ordered NiSe₀.₅S₁.₅ (P3̄m1, No. 164), freestanding sheet, 1L | MS1 | E_vac − E_VBM: 5.57 eV
In₂Ga₂S₃Se (Cm, No. 8), freestanding sheet, 2-layer | r²SCAN+D3(BJ) (remark: doubtful) | E_vac − E_VBM: 6.23 eV
Cd3Zn2Se2Te3 (Imm2), (100) surface, 6.5 Å film | PBEsol+D3(BJ) | E_vac − E_VBM: 5.23 eV
Ba2SrS3, (100) film, about 11 Å thick ({110} on the underlying cubic axes) | r2SCAN meta-GGA | E_vac − E_VBM: 3.89 eV